Task: estimate the WC result for a two-dimensional structure of CdI2-type manganous iodide (1 ML) (remark: not the ground state).
Answer: magnetic moment per atom 1.7 μB/atom

In experiments on Pd3Co (phase not stated), the saturation moment per atom is 0.84 μB.
Q: What does PBEsol give for Pd3Co [Pm-3m, No. 221]?
A: The magnetic moment per atom is 0.8 μB/atom.

Task: estimate the PBE result for a (100)-oriented surface of VTiO4 [Pmn2_1, No. 31] (slab thickness = 4.4 Å).
Answer: magnetic moment per atom 0.2 μB/atom

Task: estimate the PBE result for a (001)-oriented surface of α-elemental iron (slab thickness = 9.9 Å).
Answer: magnetic moment per atom 2.6 μB/atom

Task: estimate the optB88-vdW result for a (110)-oriented surface of MnTi2Ca2O8 [C2/m, No. 12] (slab thickness = 10.4 Å).
Answer: magnetic moment per atom 0.2 μB/atom

Task: estimate the revPBE result for CoFeO2 [P4/mmm, No. 123] (remark: not the ground state).
Answer: magnetic moment per atom 1.7 μB/atom

Q: What does PW91 give for the (11-20) surface of VSe [P63/mmc] (5.5 Å film) (remark: not the ground state)?
A: The magnetic moment per atom is 0.3 μB/atom.

Q: What does PBEsol give for a (100)-oriented surface of MnLiAs [P4/nmm, No. 129] (slab thickness = 7.6 Å) (remark: not the ground state)?
A: The magnetic moment per atom is 0.8 μB/atom.